Computed values

When the band of the bend of OH bonded to Hf and Si (one mode per cell) at the reacting site after the step O-H* + HfCl4 → O-HfCl3* + HCl on alpha-cristobalite SiO2 (101) surface carrying 4.9 × 10¹⁴ single silanols/cm² (lateral cell size 1.6 nm²) is calculated with r2SCAN+rVV10 (remark: not checked against measurements; the product may have lower forms), the per-cell infrared absorption intensity for light polarized normal to the surface is 130 km/mol.

We ran rev-vdW-DF2 on the band of the antisymmetric C-H stretch of CH3 bonded to C (2 modes per cell) at the reacting site after the step Si-H* + Si(nPr)(OMe)3 → Si-Si(nPr)(OMe)2* + MeOH on Si(100)-(2×1), with one H on each dimer atom (1.2 nm² cell) (remark: not checked against measurements; the product may have lower forms) and found that its per-cell infrared absorption intensity for light polarized normal to the surface is 18 km/mol.